DFT results

According to HISS, Nb3Mo3NiAl (Pmm2) has a density of states within about 0.2 eV of the Fermi level of 0.814 states/eV per atom.
At the SCAN+rVV10 level, tetragonal CaNRu (P4<sub>2</sub>/mmc) shows a theoretical band gap of 0.00 eV.
At the PET-MAD-S 1.6 (machine-learned potential) level, Y3Sc3PtSi2 (P-62m) shows a shear modulus (Hill average) of 37.48 GPa, a Young's modulus (Hill average) of 96.96 GPa, an elastic constant C11 of 119.2 GPa, an elastic constant C12 of 52.79 GPa, an elastic constant C13 of 62.33 GPa and an elastic constant C33 of 110.7 GPa.
According to MACE-MPA-0+D3(BJ) (machine-learned potential), trigonal O<sub>6</sub>PbSrTe (P312) has an energy of formation of -1.76 eV per atom.
At the hybrid DFT (HSE06) level, tetragonal Co<sub>2</sub>MnPt (P4/mmm) shows a lowest optical phonon at the zone centre (negative if imaginary) of 148.5 cm⁻¹.
According to DD-PBE0, orthorhombic O<sub>2</sub>Sn (Pnma) (with the lattice vectors of TiO<sub>2</sub>) has a theoretical band gap of 4.91 eV. Experimentally, unstrained O2Sn (P42/mnm) has a band gap of 3.5 eV (approximate).
At the DFT-PBEsol level, tetragonal Li<sub>2</sub>Sc<sub>3</sub>Zn (P4/mmm) shows an energy of formation of 0.02 eV per atom.
At the LDA (VWN) level, tetragonal CaCu<sub>2</sub>Zn<sub>2</sub> (I4/mmm) shows a density of states within about 0.2 eV of the Fermi level of 0.439 states/eV per atom.